According to r2SCAN, Pt at the hcp Ru Σ7 (21-30)[0001] symmetric tilt GB (substituting for Ru 2.7 Å from the boundary plane, one solute atom per 0.61 nm²) (remark: this method missed its lab check) has an E_seg relative to a substitutional site in bulk Ru (negative if bound) of -0.21 eV.